Computed values

According to optB88-vdW//rev-vdW-DF2, the reaction Al(CH3)2Cl* → Al(CH3)2* + Cl* on Al/Sc-terminated Al3Sc(111) precovered with 4.3 N(CH3)2 per nm² (1.16 nm² cell) (remark: the same calculation in rev-vdW-DF2 missed its lab check on clean surfaces' barriers; the barrier may be far too high, as the path may not begin at the reactant's lowest pose; the surface itself rearranges; the layer rearranges into a higher form than its reference, and a lower one may exist; a lower path, on which other bonds change too, may exist; any barrier to entering the layer is left out) has an energy of the transition state relative to the gas-phase reactant of -0.03 eV.

According to r²SCAN+rVV10//rev-vdW-DF2, the elementary step SiHCl3* → SiCl3* + H* on the Si termination of tetragonal MoSi2(112) at 19.4 nm⁻² Mo precoverage (slab area 1.24 × 10⁻¹⁴ cm² per cell) (remark: the same calculation in rev-vdW-DF2 missed its lab check on clean surfaces' barriers; the path may rise further; only an estimate, as no saddle converged; further bonds break past the saddle) has an energy of the transition state relative to the gas-phase reactant of -1.06 eV.

At the RPBE//rev-vdW-DF2 level, TaF5(ads) → TaF4(ads) + F(ads) on Al3Ta(110) (Al termination, Ta precoverage 17.9 nm⁻²) (slab area 1.4 × 10⁻¹⁴ cm² per cell) shows an energy of the transition state relative to the gas-phase reactant of -2.82 eV and an energy of the transition state less that on the clean surface, both relative to the gas of -2.01 eV.

According to optB88-vdW//rev-vdW-DF2, RhF6(ads) → RhF5(ads) + F(ads) on Rh(111) at an Al precoverage of 11.9 nm⁻² (slab area 1.01 × 10⁻¹⁴ cm² per cell) (remark: the same calculation in rev-vdW-DF2 missed its lab check on clean surfaces' barriers; the search may have missed a lower arrangement of the layer; further bonds break past the saddle) has an energy of the transition state relative to the gas-phase reactant of -8.98 eV and an energy of the transition state less that on the clean surface, both relative to the gas of -4.97 eV.

According to RPBE//rev-vdW-DF2, the reaction Co(CH2CHCH2)(CO)3* → Co(CH2CHCH2)(CO)2* + CO* on Si-terminated CoSi2(111) precovered with 8.1 H per nm² (1.49 nm² cell) (remark: the layer has a lower arrangement that the search missed; any barrier to entering the layer is left out) has an energy of the transition state relative to the gas-phase reactant of 0.59 eV.

At the RPBE//rev-vdW-DF2 level, Si3H8(ads) → SiH3SiH2SiH2(ads) + H(ads) on NbSi2(10-12) (Si termination, F precoverage 16.3 nm⁻²) (slab area 1.53 × 10⁻¹⁴ cm² per cell) (remark: the layer has a lower arrangement that the search missed; the barrier may be far too high, as the path may not begin at the reactant's lowest pose; the surface itself rearranges; counts from the reactant's rearranged layer; the top may be too high, as its layer is in a higher form than the reactant's; may include a further rebuilding of the surface) shows an energy of the transition state relative to the gas-phase reactant of 3.06 eV.

According to rev-vdW-DF2, the reaction NiCp(NO)* → Ni(Cp)* + NO* on Ni/Si-terminated NiSi(111) precovered with 2.6 N(CH3)2 per nm² (slab area 1.16 × 10⁻¹⁴ cm² per cell) (remark: this method missed its lab check on clean surfaces' barriers; the layer rearranges into a higher form than its reference, and a lower one may exist) has an energy of the transition state relative to the gas-phase reactant of -1.35 eV and an energy of the transition state less that on the clean surface, both relative to the gas of 1.15 eV.

At the RPBE//rev-vdW-DF2 level, the WOCl2–O bond-breaking step WO2Cl2* → WOCl2* + O* on Si-terminated t-WSi2(112) with 4.0 N(CH3)2 nm⁻² preadsorbed (slab area 1.24 × 10⁻¹⁴ cm² per cell) (remark: the surface itself rearranges; the layer rearranges into a higher form than its reference, and a lower one may exist; any barrier to entering the layer is left out) shows an energy of the transition state relative to the gas-phase reactant of 2.24 eV.